- SnMgCs2Te4 (space group C2/c, No. 15): r2SCAN+rVV10 volume per atom 42.6 Å³/atom
- ordered ZnAs0.5P0.5 (space group P212121, No. 19): r2SCAN+rVV10 shear modulus 50 GPa, Young's modulus E 125 GPa
- Sr9As4O3 (space group Cmc21, No. 36), non-spin-polarized: r2SCANh calculated band gap Eg 2.09 eV
- InZnNS (space group R3m, No. 160), carriers: electrons: HSE06 minimum eigenvalue of the electron effective mass tensor at the HSE06 level 0.15 m_0, HSE06 electron effective mass along the heaviest direction 0.17 m_0, assured electron density-of-states effective mass (HSE06) 0.15 m_0, HSE06 conduction-band complexity factor 0.9, assured electron complexity factor (HSE06) 0.9, minimum vertical separation between the two lowest conduction bands near the CBM (HSE06) 1.39 eV
- tristrontium tungstate (space group Pnma, No. 62): r2SCAN+U total magnetic moment per atom 0.00 μB/atom
- hexagonal SnFe3, (21-30)-oriented surface: r²SCAN surface energy γ 1.38 J m-2
- LaNiSb (space group F-43m), (310) surface, no spin: r²SCAN surface energy γ 0.98 J m-2
- Cu11Y6O24 (space group P-1, No. 2): r2SCAN+U (remark: without scattering by spins) κph,a (300 K, r2SCAN+U BTE) 12.34 W m⁻¹ K⁻¹, r2SCAN+U phonon thermal conductivity in the b direction at 300 K from the Boltzmann transport equation 11.03 W m⁻¹ K⁻¹, κph ∥ c (300 K, BTE, r2SCAN with Hubbard U) 11.62 W m⁻¹ K⁻¹, phonon thermal conductivity κph in the direction where it is highest, from the Boltzmann equation with r2SCAN+U at 300 K 13.46 W m⁻¹ K⁻¹, r2SCAN+U BTE mean phonon thermal conductivity at 300 K neglecting phonon-isotope scattering 11.71 W m⁻¹ K⁻¹